First-principles data

Mg4TiAg in No. 123 / PET-MAD-S 1.6 (machine-learned potential) (remark: without LO-TO splitting) / highest phonon wavenumber at q = 0 (without LO–TO splitting) 266 1/cm